## Mg2GaVO6 (R3)
r²SCAN results
ωLO,max: 825 cm^-1

## AgCuIn2S4 (silver copper indium sulfide) (I-42m)
r²SCAN results
high-frequency edge of the phonon DOS: 334 cm^-1
mean phonon frequency: 181 cm^-1
equivalent Debye temperature for the first phonon frequency moment: 346 K
largest gap in the phonon spectrum: 68 cm^-1
E_ZPE: 33.6 meV atom⁻¹
specific heat at constant volume at 298 K: 0.348 J g⁻¹ K⁻¹